First-principles data

- cubic RhZn (space group No. 221): DFT-PBEsol (remark: not checked against measurements) Sharvin conductance per unit area through the (001) plane 1.07 ×10¹⁵ S/m², Sharvin conductance per unit area through the (110) plane 1.03 ×10¹⁵ S/m², Sharvin conductance per unit area through the (111) plane 1.03 ×10¹⁵ S/m², mean ballistic G/A, averaged over all planes 1.04 ×10¹⁵ S/m²
- orthorhombic K₂SnBi (space group No. 57), r2SCAN-optimized geometry with lattice parameters c < a < b: r2SCAN + SOC (remark: without dispersion, so weakly bound layers or chains may lie too far apart) Sharvin conductance per unit area through the (111) plane 0.0936 ×10¹⁵ S/m²
- NbRhSi (space group Pnma), r2SCAN structure, axes b < a < c: DFT-HSE06 Sharvin conductance per unit area through the (111) plane 0.146 ×10¹⁵ S/m²
- orthorhombic MoCo₂B₄ (space group No. 71), r2SCAN-optimized geometry with lattice parameters a < b < c: DFT-r2SCAN Sharvin conductance per unit area through the (001) plane 0.393 ×10¹⁵ S/m², Sharvin conductance per unit area through the (100) plane 0.513 ×10¹⁵ S/m², Sharvin conductance per unit area through the (010) plane 0.598 ×10¹⁵ S/m², Sharvin conductance per unit area through the (110) plane 0.576 ×10¹⁵ S/m², Sharvin conductance per unit area through the (101) plane 0.510 ×10¹⁵ S/m², Sharvin conductance per unit area through the (011) plane 0.588 ×10¹⁵ S/m²
- orthorhombic Sr₂Pd (space group No. 62), DFT-r2SCAN optimised structure, b0 < a0 < c0: DFT-PBEsol Sharvin conductance per unit area through the (001) plane 0.190 ×10¹⁵ S/m², Sharvin conductance per unit area through the (100) plane 0.170 ×10¹⁵ S/m², Sharvin conductance per unit area through the (010) plane 0.158 ×10¹⁵ S/m², Sharvin conductance per unit area through the (110) plane 0.169 ×10¹⁵ S/m², Sharvin conductance per unit area through the (101) plane 0.181 ×10¹⁵ S/m², Sharvin conductance per unit area through the (011) plane 0.172 ×10¹⁵ S/m²
- rhombohedral Pd₃Tl₂Se₂ (space group No. 166), r2SCAN-relaxed structure: DFT-r2SCAN Sharvin conductance per unit area through the (0001) plane 0.327 ×10¹⁵ S/m², Sharvin conductance per unit area through the (101̄0) plane 0.341 ×10¹⁵ S/m², Sharvin conductance per unit area through the (112̄0) plane 0.345 ×10¹⁵ S/m², Sharvin conductance per unit area through the (101̄1) plane 0.325 ×10¹⁵ S/m²
- BaPtAs (space group P213), r2SCAN structure: DFT-HSE06 (remark: without dispersion, so weakly bound layers or chains may lie too far apart) Sharvin conductance per unit area through the (001) plane 0.0945 ×10¹⁵ S/m², Sharvin conductance per unit area through the (110) plane 0.0953 ×10¹⁵ S/m², Sharvin conductance per unit area through the (111) plane 0.0962 ×10¹⁵ S/m²
- orthorhombic NaBa₂O (space group No. 67), r2SCAN-relaxed structure, a < c < b: DFT-r2SCAN (remark: without dispersion, so weakly bound layers or chains may lie too far apart) Sharvin conductance per unit area through the (001) plane 0.143 ×10¹⁵ S/m², Sharvin conductance per unit area through the (100) plane 0.176 ×10¹⁵ S/m², Sharvin conductance per unit area through the (010) plane 0.197 ×10¹⁵ S/m², Sharvin conductance per unit area through the (110) plane 0.191 ×10¹⁵ S/m², Sharvin conductance per unit area through the (101) plane 0.178 ×10¹⁵ S/m², Sharvin conductance per unit area through the (011) plane 0.177 ×10¹⁵ S/m²
- hexagonal Re₂N (space group No. 194), r2SCAN-relaxed structure: DFT-HSE06 Sharvin conductance per unit area through the (0001) plane 0.546 ×10¹⁵ S/m², Sharvin conductance per unit area through the (101̄0) plane 0.676 ×10¹⁵ S/m², Sharvin conductance per unit area through the (112̄0) plane 0.689 ×10¹⁵ S/m², Sharvin conductance per unit area through the (101̄1) plane 0.691 ×10¹⁵ S/m²
- tetragonal Pd₅ZnSe (space group No. 123), r2SCAN-relaxed structure: LAK Sharvin conductance per unit area through the (001) plane 0.329 ×10¹⁵ S/m², Sharvin conductance per unit area through the (100) plane 0.271 ×10¹⁵ S/m², Sharvin conductance per unit area through the (110) plane 0.276 ×10¹⁵ S/m², Sharvin conductance per unit area through the (101) plane 0.297 ×10¹⁵ S/m², Sharvin conductance per unit area through the (111) plane 0.286 ×10¹⁵ S/m²
- orthorhombic BaAu₂In₂ (space group No. 62), DFT-r2SCAN optimised structure, b0 < a0 < c0: r2SCAN + SOC Sharvin conductance per unit area through the (001) plane 0.243 ×10¹⁵ S/m², Sharvin conductance per unit area through the (100) plane 0.271 ×10¹⁵ S/m², Sharvin conductance per unit area through the (010) plane 0.450 ×10¹⁵ S/m², Sharvin conductance per unit area through the (110) plane 0.424 ×10¹⁵ S/m², Sharvin conductance per unit area through the (101) plane 0.271 ×10¹⁵ S/m², Sharvin conductance per unit area through the (011) plane 0.433 ×10¹⁵ S/m²
- LaNiAsO (space group P4/nmm), r2SCAN structure: DFT-r2SCAN Sharvin conductance per unit area through the (001) plane 0.0349 ×10¹⁵ S/m², Sharvin conductance per unit area through the (100) plane 0.568 ×10¹⁵ S/m², Sharvin conductance per unit area through the (110) plane 0.535 ×10¹⁵ S/m², Sharvin conductance per unit area through the (101) plane 0.509 ×10¹⁵ S/m², Sharvin conductance per unit area through the (111) plane 0.506 ×10¹⁵ S/m²
- orthorhombic LaPd (space group No. 63), r2SCAN-relaxed structure, a < c < b: LAK Sharvin conductance per unit area through the (001) plane 0.713 ×10¹⁵ S/m², Sharvin conductance per unit area through the (100) plane 0.543 ×10¹⁵ S/m², Sharvin conductance per unit area through the (010) plane 0.487 ×10¹⁵ S/m², Sharvin conductance per unit area through the (110) plane 0.556 ×10¹⁵ S/m², Sharvin conductance per unit area through the (101) plane 0.669 ×10¹⁵ S/m², Sharvin conductance per unit area through the (011) plane 0.678 ×10¹⁵ S/m²
- alpha-LiBi: r2SCAN + SOC (remark: not checked against measurements) Sharvin conductance per unit area through the (001) plane 0.339 ×10¹⁵ S/m², Sharvin conductance per unit area through the (100) plane 0.603 ×10¹⁵ S/m², Sharvin conductance per unit area through the (110) plane 0.690 ×10¹⁵ S/m², Sharvin conductance per unit area through the (101) plane 0.557 ×10¹⁵ S/m², Sharvin conductance per unit area through the (111) plane 0.658 ×10¹⁵ S/m², mean ballistic G/A, averaged over all planes 0.590 ×10¹⁵ S/m²
- orthorhombic TiOsGe (space group No. 46), r2SCAN-optimized geometry with lattice parameters c < a < b: LAK Sharvin conductance per unit area through the (001) plane 0.111 ×10¹⁵ S/m², Sharvin conductance per unit area through the (100) plane 0.194 ×10¹⁵ S/m², Sharvin conductance per unit area through the (010) plane 0.0980 ×10¹⁵ S/m², Sharvin conductance per unit area through the (110) plane 0.183 ×10¹⁵ S/m², Sharvin conductance per unit area through the (101) plane 0.160 ×10¹⁵ S/m², Sharvin conductance per unit area through the (011) plane 0.113 ×10¹⁵ S/m²
- hexagonal Nb₃AsTe₃ (space group No. 176), r2SCAN-relaxed structure: DFT-PBEsol Sharvin conductance per unit area through the (0001) plane 0.216 ×10¹⁵ S/m², Sharvin conductance per unit area through the (101̄0) plane 0.123 ×10¹⁵ S/m², Sharvin conductance per unit area through the (112̄0) plane 0.123 ×10¹⁵ S/m², Sharvin conductance per unit area through the (101̄1) plane 0.205 ×10¹⁵ S/m²
- orthorhombic Ca₂In (space group No. 62), DFT-r2SCAN optimised structure, b0 < a0 < c0: DFT-HSE06 Sharvin conductance per unit area through the (001) plane 0.140 ×10¹⁵ S/m², Sharvin conductance per unit area through the (100) plane 0.209 ×10¹⁵ S/m², Sharvin conductance per unit area through the (010) plane 0.193 ×10¹⁵ S/m², Sharvin conductance per unit area through the (110) plane 0.189 ×10¹⁵ S/m², Sharvin conductance per unit area through the (101) plane 0.181 ×10¹⁵ S/m², Sharvin conductance per unit area through the (011) plane 0.179 ×10¹⁵ S/m²
- ScRu2 (space group P63/mmc): DFT-PBEsol (remark: not checked against measurements) Sharvin conductance per unit area through the (0001) plane 0.967 ×10¹⁵ S/m², Sharvin conductance per unit area through the (101̄0) plane 0.606 ×10¹⁵ S/m², Sharvin conductance per unit area through the (112̄0) plane 0.626 ×10¹⁵ S/m², Sharvin conductance per unit area through the (101̄1) plane 0.739 ×10¹⁵ S/m², mean ballistic G/A, averaged over all planes 0.772 ×10¹⁵ S/m²
- tetragonal Li₂LaTa₂O₇ (space group No. 139), r2SCAN-relaxed structure: DFT-PBEsol Sharvin conductance per unit area through the (001) plane 0.0120 ×10¹⁵ S/m², Sharvin conductance per unit area through the (100) plane 0.233 ×10¹⁵ S/m², Sharvin conductance per unit area through the (110) plane 0.248 ×10¹⁵ S/m², Sharvin conductance per unit area through the (101) plane 0.228 ×10¹⁵ S/m², Sharvin conductance per unit area through the (111) plane 0.245 ×10¹⁵ S/m²
- gamma′-Cu₃Al, cell chosen so that a < b: r2SCAN + SOC (remark: not checked against measurements) Sharvin conductance per unit area through the (111) plane 0.983 ×10¹⁵ S/m², mean ballistic G/A, averaged over all planes 0.974 ×10¹⁵ S/m²
- TaNi2TeSe (space group Pnma), r2SCAN structure, axes b < a < c: r2SCAN + SOC (remark: without dispersion, so weakly bound layers or chains may lie too far apart) Sharvin conductance per unit area through the (111) plane 0.401 ×10¹⁵ S/m²
- Cr3Si-type Nb₃Os, r2SCAN-relaxed structure: DFT-HSE06 Sharvin conductance per unit area through the (001) plane 0.637 ×10¹⁵ S/m², Sharvin conductance per unit area through the (110) plane 0.689 ×10¹⁵ S/m², Sharvin conductance per unit area through the (111) plane 0.721 ×10¹⁵ S/m²
- TaSn2 (space group Fddd), r2SCAN structure, axes a < b < c: DFT-PBEsol Sharvin conductance per unit area through the (001) plane 0.342 ×10¹⁵ S/m², Sharvin conductance per unit area through the (100) plane 0.407 ×10¹⁵ S/m², Sharvin conductance per unit area through the (010) plane 0.455 ×10¹⁵ S/m², Sharvin conductance per unit area through the (110) plane 0.427 ×10¹⁵ S/m², Sharvin conductance per unit area through the (101) plane 0.401 ×10¹⁵ S/m², Sharvin conductance per unit area through the (011) plane 0.448 ×10¹⁵ S/m²
- B19 WIr: DFT-HSE06 (remark: not checked against measurements) Sharvin conductance per unit area through the (111) plane 1.01 ×10¹⁵ S/m², mean ballistic G/A, averaged over all planes 0.965 ×10¹⁵ S/m²
- hexagonal Li₂Pt (space group No. 191), r2SCAN-relaxed structure: r2SCAN + SOC (remark: the lattice has imaginary phonons at 295 K in one or more functionals) Sharvin conductance per unit area through the (0001) plane 0.861 ×10¹⁵ S/m², Sharvin conductance per unit area through the (101̄0) plane 0.289 ×10¹⁵ S/m², Sharvin conductance per unit area through the (112̄0) plane 0.282 ×10¹⁵ S/m², Sharvin conductance per unit area through the (101̄1) plane 0.713 ×10¹⁵ S/m²
- alpha-Al₃Y, r2SCAN-relaxed structure: r2SCAN + SOC Sharvin conductance per unit area through the (0001) plane 0.565 ×10¹⁵ S/m², Sharvin conductance per unit area through the (101̄0) plane 0.308 ×10¹⁵ S/m², Sharvin conductance per unit area through the (112̄0) plane 0.317 ×10¹⁵ S/m², Sharvin conductance per unit area through the (101̄1) plane 0.485 ×10¹⁵ S/m²
- tetragonal MgHg₂ (space group No. 139), r2SCAN-relaxed structure: DFT-HSE06 Sharvin conductance per unit area through the (001) plane 0.487 ×10¹⁵ S/m², Sharvin conductance per unit area through the (100) plane 0.612 ×10¹⁵ S/m², Sharvin conductance per unit area through the (110) plane 0.627 ×10¹⁵ S/m², Sharvin conductance per unit area through the (101) plane 0.607 ×10¹⁵ S/m², Sharvin conductance per unit area through the (111) plane 0.628 ×10¹⁵ S/m²
- cubic CaTl₃ (space group No. 221), r2SCAN-relaxed structure: LAK Sharvin conductance per unit area through the (001) plane 0.719 ×10¹⁵ S/m², Sharvin conductance per unit area through the (110) plane 0.756 ×10¹⁵ S/m², Sharvin conductance per unit area through the (111) plane 0.753 ×10¹⁵ S/m²
- hexagonal YRhSn (space group No. 189), r2SCAN-relaxed structure: DFT-r2SCAN Sharvin conductance per unit area through the (0001) plane 0.487 ×10¹⁵ S/m², Sharvin conductance per unit area through the (101̄0) plane 0.292 ×10¹⁵ S/m², Sharvin conductance per unit area through the (112̄0) plane 0.298 ×10¹⁵ S/m², Sharvin conductance per unit area through the (101̄1) plane 0.446 ×10¹⁵ S/m²
- hexagonal LuCd₂ (space group No. 191): TASK (remark: not checked against measurements; the lattice has imaginary phonons at 295 K in one or more functionals) Sharvin conductance per unit area through the (0001) plane 0.800 ×10¹⁵ S/m², Sharvin conductance per unit area through the (101̄0) plane 0.584 ×10¹⁵ S/m², Sharvin conductance per unit area through the (112̄0) plane 0.602 ×10¹⁵ S/m², Sharvin conductance per unit area through the (101̄1) plane 0.778 ×10¹⁵ S/m², mean ballistic G/A, averaged over all planes 0.699 ×10¹⁵ S/m²
- orthorhombic Lu₃Cu₄Si₄ (space group No. 71), r2SCAN-optimized geometry with lattice parameters a < b < c: LAK Sharvin conductance per unit area through the (001) plane 0.194 ×10¹⁵ S/m², Sharvin conductance per unit area through the (100) plane 0.325 ×10¹⁵ S/m², Sharvin conductance per unit area through the (010) plane 0.241 ×10¹⁵ S/m², Sharvin conductance per unit area through the (110) plane 0.321 ×10¹⁵ S/m², Sharvin conductance per unit area through the (101) plane 0.317 ×10¹⁵ S/m², Sharvin conductance per unit area through the (011) plane 0.243 ×10¹⁵ S/m²
- Pt3Al (space group I4/mcm), r2SCAN structure: DFT-PBEsol (remark: the lattice has imaginary phonons at 295 K in one or more functionals) Sharvin conductance per unit area through the (001) plane 0.504 ×10¹⁵ S/m², Sharvin conductance per unit area through the (100) plane 0.586 ×10¹⁵ S/m², Sharvin conductance per unit area through the (110) plane 0.612 ×10¹⁵ S/m², Sharvin conductance per unit area through the (101) plane 0.582 ×10¹⁵ S/m², Sharvin conductance per unit area through the (111) plane 0.597 ×10¹⁵ S/m²